Computed values

Calculations on an orthorhombic (Pca2_1) HfO2(001) ferroelectric capacitor with Mo(110) electrodes at zero bias (10 cation planes thick, bcc Mo strained to fit the film, abrupt single-domain model, polarization counted from cubic fluorite, at the interface that the polarization points away from) with r2SCAN+rVV10 (remark: not checked against measurements) yield a N_contacts/A for O(film)–Mo(electrode) of 19.1 per nm², a min. contact length (film O to electrode Mo) of 2.06 Å, a mean separation of film O and electrode Mo atoms in contact across the interface of 2.19 Å, a N_contacts/A for Hf(film)–Mo(electrode) of 28.0 per nm², a min. contact length (film Hf to electrode Mo) of 2.94 Å and a mean separation of film Hf and electrode Mo atoms in contact across the interface of 3.43 Å.